AlN(10-10) terminated by one F per surface Al atom and one H per surface N atom, recoil ejection of AlF from the surface, COM kick to AlF along the outward normal, E_recoil = 14.74 eV, 3 Al-N bonds to slab, group's Al at depth 1.56 Å from topmost atom, A_cell = 0.93 nm², T = 0 K, one run | r2SCAN molecular dynamics | potential energy change ΔV at 6.91 fs along the trajectory 1.51 eV | potential energy change ΔV at 14.17 fs along the trajectory 4.08 eV | potential energy change ΔV at 22.4 fs along the trajectory 6.85 eV | potential energy change ΔV at 32.9 fs along the trajectory 9.04 eV | potential energy change ΔV at 46.4 fs along the trajectory 10.44 eV | potential energy change ΔV at 62.9 fs along the trajectory 11.02 eV
reaction Ru(MeCp)2* + O* → Ru(MeCp)* + cyclo[C(CH3)(O)CHCHCHCH]* on Ru(0001) precovered with 7.5 O per nm², surface cell area 1.59 nm² | harmonic transition-state theory on rev-vdW-DF2 (remark: this method missed its lab check on clean surfaces' barriers; only an estimate, as no saddle converged; may be too fast, as any rise to the separated fragments isn't counted) | log10 k_fwd (s⁻¹ per site, unit coverages) at 200 °C -11.3 | log10 k_fwd (s⁻¹ per site, unit coverages) at 300 °C -7.0 | log10 k_fwd (s⁻¹ per site, unit coverages) at 400 °C -4.0
surface reaction MoF₆_ad → MoF₅_ad + F_ad on Si-terminated Mo₃Si(110) in the presence of 14.8 coadsorbed H per nm², surface cell area 1.35 nm² | harmonic transition-state theory on rev-vdW-DF2 (remark: this method missed its lab check on clean surfaces' barriers; may be too fast, as any rise to the separated fragments isn't counted) | log10 of the forward rate constant in s⁻¹ at 200 °C 8.8 | log10 of the forward rate constant in s⁻¹ at 300 °C 9.5 | log10 of the forward rate constant in s⁻¹ at 400 °C 9.9
indium gallium oxide (amorphous, 1 In per 5 Ga), Ga atom (bonded to 5 O at 1.81 to 2.27 Å), quenched, defect-free, sample ID 5 | r2SCAN meta-GGA (remark: such values missed their lab check; a learned potential made the glass) | ⁷¹Ga quadrupole coupling constant (C_Q) 23.7 MHz | electric field gradient asymmetry parameter 0.07
amorphous phase of In-Ga-Zn-O with 1:1:4 cation stoichiometry, O atom (bonded to 2 In and 2 Zn; 2.57 Å from the defect) at interstitial H (charge -1; as H on metal; nearest metals Zn at 1.9 Å, In at 1.9 Å, Zn at 2.2 Å, Zn at 2.5 Å and Zn at 3.2 Å) | HSE06 on r2SCAN geometries (remark: such values missed their lab check; a learned potential made the glass; usually not the lowest form at this charge; includes a lasting rearrangement of the glass; the sign means little, as η is near 1) | oxygen-17 quadrupolar coupling C_Q 1.92 MHz
Si₀.₅Ge₀.₅ (100) (2×1) dimer-reconstructed surface, one H per dimer atom, with 13.1 extra O/nm², recoil ejection of OH from the surface, surface-normal impulse toward the vacuum on all of OH, linked to the slab by 1 O–Si bond, its O located 0.26 Å below the uppermost atom, 1.22 nm² cell at 0 K | HSE06 on r2SCAN geometries (remark: not checked against measurements) | neutral OH removal energy at frozen geometry 5.81 eV
4H-silicon carbide, mercury atom occupying a silicon lattice site, 4H, charge state +1, S = 3/2, hexagonal Si site, approximately C_3v symmetry | HSE06 hybrid DFT | total spin population on the C atoms 2.54 electrons | total spin population on the Hg atoms 0.30 electrons | total spin population on the Si atoms 0.16 electrons
MoP (molybdenum phosphide) in P-6m2, no. 187, bismuth diffusion by exchange with a vacancy, replacing molybdenum, with a molybdenum-site vacancy as its partner | r2SCAN meta-GGA (remark: a structure wasn't relaxed in its final electronic state) | Bader charge of Bi in the lowest-energy configuration 0.85 e | m_Bi, lowest-energy state 0 μB | relaxation volume in the lowest-energy state 15.0 Å³ | shortest Bi–P interatomic distance in the most stable configuration 2.65 Å | shortest Bi–Mo interatomic distance in the most stable configuration 3.21 Å